Computed values

1. Na2Sn(C2O4)2 (space group C2/c, no. 15): r2SCAN meta-GGA E_form -1.46 eV atom⁻¹
2. EuPt2 (space group P63/mmc): r2SCAN meta-GGA incompressibility 143 GPa
3. LiCoGaH5 (space group P21/m): HSE06 hybrid DFT theoretical smallest direct band-gap energy Eg,dir 1.64 eV
4. Rh2Pt7B (space group R3m, no. 160): DFT (PBE) cell volume per atom 14.5 Å3/atom
5. LuThPt2 (space group C2/m, no. 12): r2SCAN meta-GGA cell volume per atom 22.7 Å3/atom
6. GdHgSb2 (space group C2221, no. 20): r2SCAN meta-GGA ρ 9.10 g/cm^3, energy relative to competing phases 56 meV atom⁻¹, cohesive energy of the solid 3.01 eV atom⁻¹, total DOS at the Fermi energy 0.31 per eV per atom
7. WRe (space group Pm-3m): r2SCAN meta-GGA cell volume per atom 15.3 Å3/atom
8. La2ScAlO6 (space group P21/c): r2SCAN meta-GGA magnetic moment per atom 0.00 μ_B/atom